First-principles data

B2Al2PAs3 (Cm) | SevenNet-0 (machine-learned potential) | formation energy: -0.1 eV per atom
Ti3Ir2NiAl3 (P-62m) | MACE-MPA-0 (machine-learned potential) | shear modulus (Hill average): 69.34 GPa | Young's modulus (Hill average): 179.7 GPa | elastic constant C11: 241.9 GPa | elastic constant C12: 104.9 GPa | elastic constant C13: 109.5 GPa | elastic constant C33: 196.4 GPa
LaPtPb3 (I4mm, no. 107) | PBEsol (remark: without LO-TO splitting) | highest zone-center phonon frequency: 162 cm⁻¹
Pb4SSe2Te (R3m, no. 160), pressure: 4 GPa | PBEsol (remark: without LO-TO splitting) | highest zone-center phonon frequency: 213 cm⁻¹
NbPt2 (Fd-3m) | HSE06 (remark: without LO-TO splitting) | highest zone-center phonon frequency: 306 cm⁻¹
HfSeS (P-3m1, no. 164), m/n superlattice, m = 2, n = 2 | r²SCAN+D3(BJ) | mean lattice thermal conductivity at 300 K: 10.35 W/(m K) | lattice thermal conductivity across the c axis at 300 K: 14.56 W/(m K) | lattice thermal conductivity along the c axis at 300 K: 1.915 W/(m K) | mean lattice thermal conductivity at 300 K with a single isotope of each element: 10.46 W/(m K)
BeAlSiPN2 (Cc, no. 9) | r²SCAN+D3(BJ) | hole mass (harmonic mean over directions): 0.849 m_e
BiInS3 (Cmc2_1, no. 36) | rVV10 | formation energy: -0.6 eV per atom
K2Na2PbO4 (C2/m) | evGW0@r²SCAN | calculated band gap: 2.4 eV
KRb3Ag4Se4 (I4mm) | PET-MAD-S 1.6 (machine-learned potential) | transverse speed of sound in a polycrystal: 1.591 km/s | elastic Debye temperature: 174.5 K
La2Au3Si (Pmm2, no. 25) | PBEsol (remark: without LO-TO splitting) | highest zone-center phonon frequency: 312 cm⁻¹
Fr2Na3BrCl4 (Cm) | PBEsol | volume: 31 Å³ per atom
MgZn3Se4 (P-4m2) | r²SCAN (remark: doubtful: two programs disagree under PBEsol) | birefringence (extraordinary less ordinary index): -0.029
SrNa6F8 (R-3, no. 148) | PET-MAD-S 1.6 (machine-learned potential) | bulk modulus: 48 GPa
Mg2Cd3HgTe6 (P3m1) | HSE06 | calculated smallest direct gap: 1.285 eV
Eu2GaAl (R3m, no. 160) | r²SCAN+D3(BJ) (remark: doubtful: it relaxed to a cell whose proportions differ from the given one's by over 8%) | volume: 29 Å³ per atom
ZrCuGa5 (P4/mmm, no. 123) | PBEsol | density of states within about 0.2 eV of the Fermi level: 0.379 states/eV per atom
ZrPtSi2 (R-3m) | r²SCAN | resistivity times mean free path, ρλ (in the basal plane): 29.91 10⁻¹⁶ Ω m² | resistivity times mean free path, ρλ (along c): 21.85 10⁻¹⁶ Ω m²
SrAl (P6_3/mmc, no. 194) | PBEsol+D3(BJ) | volume: 34 Å³ per atom
Sr3Ga2S6 (I4/mmm) | r²SCAN | density of states within about 0.4 eV of the Fermi level: 0.134 states/eV per atom
GaAl3As3Sb (P3m1, no. 156), +2.4% equibiaxial strain in (0001) | GFN1-xTB (tight binding) | volume: 24 Å³ per atom
PtNiCuAl3 (P4mm) | vdW-DF2 | volume: 14 Å³ per atom
NiPtH6 (R-3, no. 148) | r²SCAN | lowest optical phonon at the zone centre (negative if imaginary): 160.1 cm⁻¹
TiNiSb (P6_3mc, no. 186) | r²SCAN+rVV10 | density of states within about 0.2 eV of the Fermi level: 0.619 states/eV per atom
CuSnAsTe (R3m, no. 160) | LDA | volume: 26 Å³ per atom
W2CuRuIr2Rh2 (C222) | MACE-MPA-0 (machine-learned potential) | shear modulus (Hill average): 158.2 GPa | Young's modulus (Hill average): 407.0 GPa | highest zone-centre vibration of the computed cell: 218.0 cm⁻¹ | energy of mixing from WCuIrRh and WRuIrRh in the I-4m2 structure: 10.39 meV/atom | Poisson's ratio (Hill average): 0.286 | longitudinal speed of sound in a polycrystal: 5.707 km/s
CdRh2In (Fm-3m, no. 225) | PBEsol | volume: 16 Å³ per atom
Ta2MoN3 (P-62c) | HSE06 | calculated band gap: 0.0 eV
SrPbTeO6 (P312, no. 149) | HSE06 | calculated smallest direct gap: 3.449 eV
RbMg3ZnPAs2 (Pmm2) | optB88-vdW | formation energy: -0.7 eV per atom
FeNi4 (Immm, no. 71) | HSE06 | net magnetic moment: 1.3 μB per atom [expt.: Fe0.2Ni0.8 (alloy, Fm-3m): saturation moment per atom = 1.04 μB]
alpha-Ta2C (P-3m1, no. 164), +0.8% equibiaxial strain in (11-20) | r²SCAN | density of states within about 0.2 eV of the Fermi level: 0.234 states/eV per atom | energy relative to the unstrained cell: 3.049 meV/atom | mean in-plane stress, positive in tension: 4.304 GPa